Computed values

The (110) surface of YAuAgIn (space group F-43m) (7.3 Å film) was studied in DFT (PBEsol), where its calculated band-gap energy equals 0.0 eV.
Within mBEEF, a (10-10) film of MgYAl (about 9 Å thick) is found to have an electronic density of states near the Fermi level (within about 0.2 eV) of 0.945 states/eV per atom.
Within v2-sregTM, the (001) facet of orthorhombic AgAl₃ (space group Pmmn) (thickness t = 11.1 Å) (remark: doubtful) is found to have an electronic density of states near the Fermi level (within about 0.2 eV) of 0.330 states/eV per atom.
The (100) facet of orthorhombic TaWMo (space group Fmm2) (thickness t = 6.4 Å) was studied in DFT (PBEsol), where its surface formation energy equals 3.9 J m⁻².
A neutral Cr interstitial in TlCrOsO6 (space group P312) (27-atom cell) was studied in DFT-LDA (remark: doubtful: the moment doesn't fit the electron count, so bands are partly filled on this k-mesh), where its net spin magnetisation per cell equals 8.852 μ_B and its maximum atom-resolved spin moment equals 2.540 μ_B.
Within DFT (PBEsol), the (0001) facet of hexagonal ErH₃O₃ (space group P6₃/m) (thickness t = 5.2 Å) (remark: not the ground state; doubtful: the run may have ended in a false, metastable or unconverged electronic or spin state) is found to have a surface formation energy of 0.9 J m⁻².
Within MS-PBEl, the (101̄0) facet of trigonal Pt₂Ga₂Al (space group P3̄m1) (thickness t = 11.0 Å) is found to have an electronic density of states near the Fermi level (within about 0.2 eV) of 0.322 states/eV per atom.
Within DFT-LDA, monoclinic Hf₇TiC₈ (space group C2/m) is found to have an enthalpy of formation of -1.0 eV/atom.
Within r²SCAN+SOC, tetragonal HfZnAl₂ (space group P4/mmm) is found to have an electronic density of states near the Fermi level (within about 0.4 eV) of 0.238 states/eV per atom.
The (112̄0) facet of trigonal Co₆PdNi (space group P3m1) (thickness t = 6.3 Å) was studied in HSE06 hybrid DFT (remark: doubtful: the cells may be in different spin or electronic states, so their differences needn't come from the stated change), where its work function φ equals 4.2 eV.
Rh substituting for Zr in rock-salt ZrN (space group Fm-3m) (1 in 16) was studied in BEEF-vdW, where its electronic density of states near the Fermi level (within about 0.4 eV) equals 0.322 states/eV per atom.
A neutral vacant Ca site (Va_Ca) in tetragonal CaPtPdGa₂ (space group I4̄m2) (25-atom cell, chemical potentials of the pure elements) was studied in PET-OMat-S (machine-learned potential), where its E_f equals 2.7 eV.
A neutral Ga antisite on the Pd site (Ga_Pd) (4-fold site) in tetragonal Ca₂PtPd₃Ga₄ (space group P4̄m2) (30-atom supercell) was studied in DFT (PBEsol), where its electronic density of states near the Fermi level (within about 0.4 eV) equals 0.474 states/eV per atom.
The (100) facet of orthorhombic Sc₂Ni₂Si (space group Immm) (thickness t = 7.8 Å) was studied in DFT (PBEsol), where its work function φ equals 4.0 eV.
Na at the Pt position (Na_Pt) (site 3 of 3) in tetragonal Pt₃Al (space group P4/mbm) (substituted fraction x = 1/24) was studied in r2SCAN meta-GGA, where its electronic density of states near the Fermi level (within about 0.4 eV) equals 0.465 states/eV per atom.
Within DFT-LDA, a neutral vacant In site (Va_In) (next to 4 Ag and 4 In) in monoclinic Sr₃Ag₈In₃ (space group C2/m) (28-atom cell, chemical potentials of the pure elements) (remark: doubtful: it includes the strain energy of another functional's geometry) is found to have an E_f of 1.5 eV.